Task: estimate the DFT (r2SCAN) result for CrMnRh2 (space group P4/mmm).
Answer: average Bader volume of Cr 10.4 Å^3, average Bader volume of Mn 10.6 Å^3 and average Bader volume of Rh 16.7 Å^3